Simulation summary

compound; case; functional; remark; optical permittivity along a; optical permittivity along b; optical permittivity along c
Sr2TiO4 in the Ruddlesden-Popper structure; (001) film clamped to the lattice of LaNiO3, space group I4/mmm, the ideal Ruddlesden-Popper cell's axes a ≤ b; PBEsol on r2SCAN+rVV10 geometries; this method missed its lab check; 5.20; 5.20; 4.79
anatase-type TiO2 doped with 1 Ti-site Al and 1 O-site F per 8 formula units; lowest arrangement found, stress-free, space group Cm, the ideal anatase cell's axes a ≤ b; PBEsol; the same calculation in PBEsol on the r2SCAN+rVV10 structure missed its lab check; 6.04; 6.25; 5.58